trigonal silver fulminate (AgNCO) [R-3] | HSE06+BSE | lowest direct exciton binding energy: 0.945 eV | energy of the first bright exciton: 3.440 eV | refractive index at 589 nm including excitonic effects: 2.064
BaZrGeO5 [C2/c] | HLE17 | median optical transition energy: 9.506 eV
Ag₃CuTl₄Te₈ [P4̄, #81] | B1WC (remark: doubtful: the run may have ended in a false, metastable or unconverged electronic or spin state) | calculated energy band gap: 0.4 eV
V₆Cr₅In [Immm, #71], keeping the V₆Cr₅Al lattice | DFT (r2SCAN) | average nearest-neighbor distance ⟨dNN⟩: 2.469 Å | average nearest-neighbor distance at the 14-coordinate In site: 2.747 Å
HfZrTi₂V₂Ru₂ [P4̄m2, #115] | r²SCAN+D3(BJ) | calculated energy band gap: 0.0 eV
NiAs-type AlAs, (0001) plane strained biaxially by -2% | AM05 | electronic density of states near the Fermi level (within about 0.2 eV): 0.231 states/eV per atom | Fermi velocity averaged over the Fermi surface: 6.301 10⁵ m/s | average in-plane stress (tensile positive): -3.201 GPa
SrPbSCl₂ [P2/m, #10] | SOGGA11-X | calculated lowest direct band-gap energy E_dir: 4.525 eV
zinc-blende SiGe | DFT (r2SCAN) | polycrystalline shear modulus in the Voigt-Reuss-Hill approximation: 64.30 GPa | Hill Young's modulus EH: 154.0 GPa | elastic stiffness c11: 149.0 GPa | elastic stiffness c12: 52.75 GPa | elastic stiffness c44: 78.07 GPa
V₅Fe [Cmmm, #65] | DFT (PBEsol) | Debye temperature derived from elastic moduli: 406.8 K
CsTaSb2O8 [C2/m] | DFT (r2SCAN) | conduction-band effective mass: 0.90 m₀
C₆H₁₄Cl₂N₂O₂Zn [P1̄, #2], under 6 GPa pressure | vdW-DF-cx+U | calculated energy band gap: 3.9 eV
In₅AlGa₂PAs₇ [Pm, #6] | hybrid DFT (HSE06) | calculated lowest direct band-gap energy E_dir: 0.823 eV